Calculated properties

| Crystal | Space group | System | Method | Substitution energy [eV] |
|---|---|---|---|---|
| SnSi₁₃ | Imm2 | arsenic replacing silicon (site 1 of 7), 1/26 substitution | DFT-r2SCAN | 0.5 |